First-principles data

Crystal, Space group, System, Theory, Remark, Result
bare Ir(111), -, "band of the Mo-Cl stretch of Cl bonded to Mo (one mode per cell) at the reacting site after the step MoO2Cl2 → MoO2Cl* + Cl*, 1.0 nm² cell", rev-vdW-DF2, such values missed their lab check in r2SCAN+rVV10; the product may have lower forms, harmonic vibrational wavenumber ν̃ 411 cm⁻¹
"hydroxylated monoclinic HfO2(-111), with 2.3 terminal OH and 2.3 bridging OH per nm²", -, "band of the symmetric Hf-O stretch of OH bonded to two Hf (mixed with the bend of OH bonded to two Hf; Hf-O stretch of OH bonded to two Hf; 2 modes per cell) at the reacting site before the step O-H* + O-HfCl3* → (O)2HfCl2* + HCl (earlier: HfCl4 binds at O-H and loses Cl as HCl), 1.3 nm² cell", rev-vdW-DF2, "such values missed their lab check in r2SCAN+rVV10; less sure, as it couples to atoms that were held", intensity-weighted average harmonic wavenumber 478 cm⁻¹
α-cristobalite SiO2(101) with 4.9 single silanols per nm², -, "band of the Si-O stretch of OH bonded to Si (2 modes per cell) at the reacting site after the step O-HfBr3* + NH3 → O-HfBr2(NH2)* + HBr (earlier: HfBr4 binds at O-H and loses Br as HBr), 1.6 nm² cell", HSE06-D3(BJ), such values missed their lab check in r2SCAN+rVV10; the product may have lower forms, intensity-weighted average harmonic wavenumber 983 cm⁻¹
β-Si3N4(0001) surface terminated with 6.0 NH2 and 6.0 NH per nm², -, "band of the C-C stretch of CH3 bonded to C (mixed with the rock of CH3 bonded to C; skeletal bend at C bonded to three C and N; the highest in wavenumber of 3 such; 4 modes per cell) at the reacting site after the step N-H* + Mo(NtBu)2(NMe2)2 → N-Mo(NtBu)2(NMe2)* + HNMe2, slab model with a cell area of 1.5 nm²", rev-vdW-DF2, such values missed their lab check in r2SCAN+rVV10; the product may have lower forms, intensity-weighted average harmonic wavenumber 1192 cm⁻¹
amorphous InGaZnO4 surface carrying 6.9 × 10¹⁴ OH/cm², -, "band of the O-H stretch of weakly hydrogen-bonded OH bonded to Ga and In (one mode per cell) at the reacting site after the step O-H* + Si2Cl6 → O-Si(SiCl3)Cl2* + HCl (SiCl3 = trichlorosilyl), slab model with a cell area of 1.2 nm²", rev-vdW-DF2, "such values missed their lab check in r2SCAN+rVV10; one small patch, and a learned potential made the glass; the product may have lower forms", harmonic vibrational wavenumber ν̃ 3583 cm⁻¹
zinc-blende gallium(III) arsenide, F-43m, "defect pair of Sn incorporated on the Ga sublattice and Si incorporated on the As sublattice, charge 0, C3v symmetry, local vibrational mode: the highest of 2, 2-fold degenerate", PBEsol at r2SCAN's lattice, -, "harmonic vibrational frequency (64-site supercell, single k-point) 390 cm⁻¹"
(10-10) face of AlN whose topmost Al atoms each carry one NH2 and whose topmost N atoms each carry one H, -, "gain peak (mostly the scissor of NH2 bonded to Al; the lower in wavenumber of 2 such) in the infrared difference spectrum (after less before, reacting groups only, field normal to the surface, 20 cm-1 line width) of the step N-H* + N-Hf(NH2)3* → (N)2Hf(NH2)2* + NH3 (earlier: HfCl4 binds at N-H and loses Cl as HCl, then NH3 replaces the grafted group's Cl with NH2, releasing HCl (three times)), slab model with a cell area of 0.9 nm²", r2SCAN+rVV10, the product may have lower forms, harmonic vibrational wavenumber ν̃ 1507 cm⁻¹
hydroxyl-covered (0001) facet of hexagonal-phase La2O3 (10.0 OH/nm²), -, "band of the symmetric C-H stretch of CH3 bonded to Si (3 modes per cell) at the reacting site after the step O-H* + SiMe3(NMe2) → O-SiMe3* + HNMe2, slab model with a cell area of 1.2 nm²", r2SCAN+rVV10, such values missed their lab check in r2SCAN+rVV10; one of several forms of this termination; the product may have lower forms, intensity-weighted average harmonic wavenumber 2994 cm⁻¹; Morse estimate of the anharmonic vibrational wave number 2865 cm⁻¹; harmonic frequency ω of the deuterated analog (D for H) 2152 cm⁻¹
bare Rh(111), -, "band of the in-plane vibration of H bonded to three Rh (the higher in wavenumber of 2 such; one mode per cell) at the reacting site before the step Et* + H* → C2H6 (earlier: C2H6 dissociates at a bond to H), 1.0 nm² cell", DFT (PBEsol), such values missed their lab check in r2SCAN+rVV10, harmonic vibrational wavenumber ν̃ 869 cm⁻¹
(2×1)-reconstructed Si(100) surface with each dimer atom capped by a single H, -, "band of the bend of CH bonded to two C (mixed with the C-C stretch of CH bonded to two C; the 4th highest in wavenumber of 9 such; one mode per cell) at the reacting site after the step Si-H* + SiPh(OMe)3 → Si-SiPh(OMe)2* + MeOH, slab model with a cell area of 1.2 nm²", rev-vdW-DF2, the product may have lower forms, harmonic vibrational wavenumber ν̃ 1066 cm⁻¹
(2×1)-reconstructed Ge(100) surface with each dimer atom capped by a single H, -, "band of the symmetric N-C stretch of CH3 bonded to N (3 modes per cell) at the reacting site after the step Ge-H* + Hf(NMe2)4 → Ge-Hf(NMe2)3* + HNMe2, slab model with a cell area of 1.3 nm²", rev-vdW-DF2, the product may have lower forms, intensity-weighted average harmonic wavenumber 935 cm⁻¹
"(110) face of zinc-blende ZnS covered with one H2S per outermost zinc atom, with one in three molecules dissociated into SH and H", -, "band of the S-H stretch of hydrogen-bonded SH2 bonded to Zn (the higher in wavenumber of 2 such; one mode per cell) at the reacting site before the step S-H* + MoO2Cl2 → S-MoO2Cl* + HCl, slab model with a cell area of 1.2 nm²", r2SCAN+rVV10, -, harmonic vibrational wavenumber ν̃ 2247 cm⁻¹; harmonic frequency ω of the deuterated analog (D for H) 1615 cm⁻¹
hexagonal gallium(III) nitride, -, "defect pair of interstitial N and interstitial N, charge 0, C1 symmetry, local vibrational mode: the 6th highest of 7 found about its light atoms, shared by the defect's N and N, in a phonon gap", DFT (r2SCAN), "its lab check passed, but had no case like this", ω_harm 402 cm⁻¹; ω_harm (¹⁴N → ¹⁵N at both defect N sites) 395 cm⁻¹
4H-carborundum, -, "defect pair of interstitial O and Cl incorporated on the C sublattice, 4H polytype, charge 0, Cs symmetry, local vibrational mode: the only one found about its light atoms", HSE06 at r2SCAN's lattice, -, ω_harm 1054 cm⁻¹
cubic yttrium(III) oxide, -, "defect pair of interstitial H and Si incorporated on the Y sublattice, charge +2, C1 symmetry, local vibrational mode: the highest of 7, mainly a stretch of O-H", PBEsol at r2SCAN's lattice, "rough, as the stretch pulls hard on its neighbours", ω_harm 3016 cm⁻¹
ZB indium(III) phosphide, -, "defect pair of Sn incorporated on the In sublattice and C incorporated on the P sublattice, charge 0, C3v symmetry, local vibrational mode: the highest of 2, mainly a stretch of Sn-C", PBEsol at r2SCAN's lattice, -, "harmonic vibrational frequency (64-site supercell, single k-point) 514 cm⁻¹"